First-principles data

With r2SCAN, we obtain for the tungsten oxide W$_{4}$O$_{11}$ [P2/c, No. 13] a density of 7.04 g/cm3, an E$_{compound}$ − E$_{competing}$ phases of 104 meV/atom and a cohesive energy E$_{c}$ of 6.41 eV per atom. With r2SCAN, we obtain for a neutral Gd monovacancy in Gd(OH)Se [P2$_{1}$/m, No. 11] a M$_{tot}$(with vacancy) − M$_{tot}$(pristine) of 8 μB.